[r2SCAN+rVV10] HfTe5 (Cmcm, #63): net spin moment = 0.00 μ_B/atom
[r2SCAN+U] Cs2TiCl4 (Pnma): shear modulus = 3 GPa, Young's modulus = 8 GPa